Computed values

ωB97M-V/SMD//B3LYP-D4 with no outer waters run on [MoF₄(H₂O)₂] dissolved in water, spin-1 octahedral complex (remark: a structure keeps a stray imaginary mode) finished: HOMO energy = -9.219 eV, LUMO energy (may be a diffuse state) = -0.665 eV, continuum solvation energy = -136.5 kJ/mol, dipole moment = 2.34 D
ωB97M-V/SMD//B3LYP-D4 with no outer waters run on [Cu(CHO₂)(H₂O)₂] dissolved in water, distorted T-shaped, singlet, ligand bound by 1 carboxyl O; ligand, in any protonation state: formate finished: HOMO energy = -8.666 eV, LUMO energy (may be a diffuse state) = 0.619 eV, continuum solvation energy = -87.2 kJ/mol, dipole moment = 9.39 D